DFT results

[optPBE-vdW] Ba3MnN3 (space group P6_3/m), (0001) slab, 13.6 Å film: work function = 2.69 eV
[HSE06] Fe2Co3Pt5 (space group P4/mmm), (110) surface, 7.6 Å film (remark: doubtful: the cells may be in different spin or electronic states, so their differences needn't come from the stated change): net moment = 1.51 μB/atom
[r2SCAN] HgZn3SSe3 (space group Cm): volume = 23.4 Å³/atom
[rVV10] Sn2ZnO3 (space group Pmn2_1), two-dimensional crystal, 1 layer: mean electron mass = 0.53 m_e
[r2SCAN] BaSrGa4O8 (space group Imm2), neutral missing O atom (site 1 of 3), 28-atom cell, from the pure elements: defect formation energy = 4.25 eV
[PBEsol] Al2O3 (space group C2/c), (110) slab, 9.3 Å film: ionization energy = 7.74 eV
[r2SCAN] ThAsS (space group P4/nmm): lattice constant a = 4.036 Å, lattice constant c = 8.331 Å, density = 8.297 g/cm³, mean distance to the nearest neighbour = 2.920 Å, shortest distance between two atoms = 2.854 Å
[PBEsol] BaPd2Sb2 (space group P4/nmm), (100) slab, 9.4 Å film: work function = 3.83 eV
[HSE06] FeB4 (space group P6_3/mmc), (10-10) slab, 4.9 Å film (remark: doubtful: it includes the strain energy of another functional's geometry): surface energy = 1.66 J/m2
[LDA] Ba2Ir3O9 (space group I23): density of states within about 0.4 eV of the Fermi level = 0.547 states/eV per atom
[r2SCAN] CuB2C8N8, neutral missing C atom (site 1 of 3) in a sheet, 19-atom cell (remark: doubtful): electron affinity = 6.31 eV
[r2SCAN] CaPdNiP2 (space group I-4m2): calculated band gap = 0.00 eV
[r²SCAN+D3(BJ)-ATM] La3Pt2Ge4 (space group C2/m), (010) slab, 4.3 Å film: work function = 3.91 eV
[HSE06] Pt2Au (space group I4/mmm), (100) slab, 7.0 Å film: calculated band gap = 0.00 eV
[PBEsol] Ba3Al4 (space group Immm), (100) slab, 11.4 Å film: mean distance to the nearest neighbour = 2.963 Å, distance between the film's outermost nuclei = 9.327 Å, shortest distance between two atoms = 2.543 Å
[r2SCAN] ScGaAl2N4 (space group Cmmm), Ge atom occupying a Ga lattice site, 1 in 4: substitution energy = 2.49 eV
[r2SCAN] BaMnIrAs2 (space group I-4m2), neutral missing Mn atom, 25-atom cell (remark: not the ground state): density of states within about 0.4 eV of the Fermi level = 0.579 states/eV per atom, spin polarisation near the Fermi level = 19.60 %, net spin moment of the cell = 11.59 μB, largest spin moment on one atom = 3.542 μB
[PBEsol+DMFT] YMn2Si2 (space group I4/mmm), Ga atom occupying a Si lattice site, 10% Ga: largest lasting moment of a d shell in the paramagnet = 2.038 μB, largest instantaneous moment of a d shell = 2.667 μB
[HISS] Rb4KF5 (space group I4/m), (100) slab, 8.8 Å film: calculated band gap = 7.22 eV
[PBEsol] Y4Ag3Zn (space group P4/mmm), Sn substituting for Zn, 1 in 4 (remark: doubtful): substitution energy = -0.81 eV
[r²SCAN+rVV10] Y4OsBr4 (space group C2/c), Co substituting for Os, 1 in 4 (remark: doubtful: it includes the strain energy of another functional's geometry): substitution energy = 1.35 eV
[r²SCAN+SOC] Pd11In5 (space group P2/m): density of states within about 0.4 eV of the Fermi level = 0.349 states/eV per atom
[HSE06] KCuTe (space group P6_3/mmc), (11-20) slab, 11.0 Å film: surface energy = 0.32 J/m2
[r²SCAN+D3(BJ)] TiMoGe4 (space group C2/m), Sc atom occupying a Ti lattice site, 1 in 6: density of states within about 0.4 eV of the Fermi level = 0.374 states/eV per atom